Calculated properties

r²SCAN run on Zr₂Co(110) (I4/mcm), terminated by 2 Zr over Zr and, on the other side, terminated by Zr over 2 Co finished: γ_avg = 1.94 J m⁻², average isotropic surface stress (positive = tensile) = 1.5 N/m